Crystal, Symmetry, Theory, Remark, Mixing energy relative to CdO and ZnO in the Fm-3m structure [meV atom⁻¹]
tetragonal ZnCdO2, #123, GGA-PBE, doubtful: the cell and its end members may not have kept one structure, 101.6